Simulation summary

1. tetradymite-type Sb2Te2S: r2SCAN density 5.65 g/cm³, decomposition energy ΔEd (compound minus competing phases) 4 meV/atom, crystal binding energy relative to isolated atoms 2.70 eV atom⁻¹